Calculations on an atom of hydrogen bound to the Si-terminated (112) face of tetragonal MoSi2 already covered with 16.9 extra silicon atoms per square nanometer (1.24 nm² cell) with rev-vdW-DF2 (remark: the surface itself rearranges; the layer rearranges into a lower form than its reference; the layer has a lower arrangement that the search missed) yield a shortest bond from adsorbate H to surface Si of 1.50 Å.

With r2SCAN+rVV10, we obtain for atomic H adsorbed on Si(111), with one Cl on each top Si atom (coverage 0.87 per nm²) (remark: at best metastable, as a reacted form is lower in r2SCAN+rVV10; a bond of the surface opens) a shortest bond from adsorbate H to surface Si of 1.50 Å.